First-principles data

monoclinic Na2LiVO4 in Pc | r2SCAN+rVV10 | computed band gap: 4.41 eV
Ga4AlSbP4 in Cm | HSE06 hybrid DFT | computed band gap: 1.50 eV